{"compound": "Co3Ni2", "space_group": "P4/mmm", "method": "GGA-PBEsol", "net magnetic moment μ [μB per atom]": 1.26, "measured": "Co0.6Ni0.4 (alloy, Fm-3m): saturation moment per atom 1.33 μB"}
{"compound": "rhombohedral MgLa2SiO6", "space_group": "R-3", "system": "(0001) biaxial strain, ε_∥ = -3.6%, ε_⊥ = 0", "method": "r²SCAN", "E_strain [meV per atom]": 44.27, "half-trace of the in-plane stress tensor (compression negative) [GPa]": -19.03}
{"compound": "orthorhombic Cu2ZnTiS2Se2", "space_group": "Ama2", "method": "PET-OMat-S (machine-learned potential)", "polycrystalline shear wave velocity [km s⁻¹]": 1.934, "θ_D from the mean sound velocity [K]": 236.0}
{"compound": "rhombohedral Sc4RuCo2Zn", "space_group": "R-3m", "method": "HSEsol", "N(E) within ~0.2 eV of E_F [states/eV per atom]": 0.400}
{"compound": "rhombohedral CaCrF6", "space_group": "R-3m", "method": "rSCAN", "N(E) within ~0.2 eV of E_F [states/eV per atom]": 0.549, "spin polarization near the Fermi level [%]": 100, "largest single-site spin moment (m_max) [μB]": 2.034}
{"compound": "IrAu5", "space_group": "Cmmm", "method": "SevenNet-0 (machine-learned potential)", "ΔH_f [eV/atom]": 0.22}
{"compound": "monoclinic Mg3Al2P4", "space_group": "C2/c", "system": "external pressure of 6 GPa", "method": "GLLB-SC", "hole effective mass (harmonic mean over directions) [mₑ]": 0.507}
{"compound": "monoclinic Fe4PtNi3", "space_group": "C2/m", "method": "SevenNet-0 (machine-learned potential)", "atomic volume [Å³/atom]": 11.8}
{"compound": "WMoCr2C2", "space_group": "Pm", "method": "rMS-RPBEl", "N(E) within ~0.2 eV of E_F [states/eV per atom]": 0.720}
{"compound": "monoclinic SiSbTe3", "space_group": "Cm", "method": "PET-OMat-S (machine-learned potential)", "remark": "doubtful: it includes the strain energy of another functional's geometry", "configurational energy relative to the ordered Cm structure containing 33% unlike pairs [meV per atom]": -0.171}
{"compound": "rhombohedral AlGa3Sb2As2", "space_group": "R3m", "method": "MACE-MPA-0 (machine-learned potential)", "compression modulus [GPa]": 53}
{"compound": "orthorhombic NiAg2Cu5", "space_group": "Pmmm", "method": "LDA", "N(E) within ~0.2 eV of E_F [states/eV per atom]": 0.361}
{"compound": "Ba2TlNbO6", "space_group": "R-3", "method": "HSE", "a [angstrom]": 5.945, "c lattice constant [angstrom]": 14.49, "mass density [g/cm³]": 7.502, "average nearest-neighbor distance [angstrom]": 2.164, "d_min(Nb–first shell) [angstrom]": 1.979, "distance from Nb to its farthest first-shell neighbor [angstrom]": 1.979}
{"compound": "Pb2I3Br", "space_group": "P-3m1", "method": "HSE", "remark": "doubtful: two programs disagree under PBEsol", "CBM effective mass [mₑ]": 0.56}
{"compound": "cubic MgNbOsAl", "space_group": "F-43m", "method": "LDA", "lowest Γ-point phonon frequency excluding acoustic modes (imaginary reported as negative) [cm⁻¹]": 174.5}
{"compound": "trigonal NbW3S7Se", "space_group": "P3m1", "method": "r2SCAN+D3(BJ)", "a [angstrom]": 3.224, "c lattice constant [angstrom]": 24.72, "mass density [g/cm³]": 7.074, "average nearest-neighbor distance [angstrom]": 2.431}
{"compound": "cubic LaN2", "space_group": "Fm-3m", "method": "GGA-PBEsol", "N(E) within ~0.2 eV of E_F [states/eV per atom]": 1.373, "mean magnitude of the group velocity on the Fermi surface [10⁵ m/s]": 3.131}
{"compound": "cubic RhPtAl2", "space_group": "Fm-3m", "system": "using the RhNiAl2 cell parameters", "method": "SCAN+rVV10", "N(E) within ~0.2 eV of E_F [states/eV per atom]": 0.599, "mean magnitude of the group velocity on the Fermi surface [10⁵ m/s]": 4.894}
{"compound": "orthorhombic LaAuOS", "space_group": "Cmme", "method": "r²SCAN", "atomic volume [Å³/atom]": 19.5}
{"compound": "Pt6InAl", "space_group": "P4/mmm", "method": "r²SCAN", "atomic volume [Å³/atom]": 15.5}
{"compound": "tetragonal MnPt6In", "space_group": "P4/mmm", "system": "+1.8% [110]/[001] shear strain", "method": "WC", "net magnetic moment μ [μB per atom]": 0.51}
{"compound": "tetragonal EuSrTi2O6", "space_group": "I-42m", "system": "biaxially strained by +1.5% in the (001) plane", "method": "OFR2", "net magnetic moment μ [μB per atom]": 0.69}
{"compound": "orthorhombic Ni3O4", "space_group": "Cmmm", "system": "(001) biaxial strain, ε_∥ = +3%, ε_⊥ = 0", "method": "GGA-PBEsol", "N(E) within ~0.2 eV of E_F [states/eV per atom]": 0.662, "E_strain [meV per atom]": 16.36, "half-trace of the in-plane stress tensor (compression negative) [GPa]": 9.310}
{"compound": "W2CoAg4Cu", "space_group": "P4/mmm", "system": "on the lattice of W2CoPt4Cu", "method": "r²SCAN", "N(E) within ~0.2 eV of E_F [states/eV per atom]": 0.687, "spin polarization near the Fermi level [%]": -42.84, "largest single-site spin moment (m_max) [μB]": 2.131}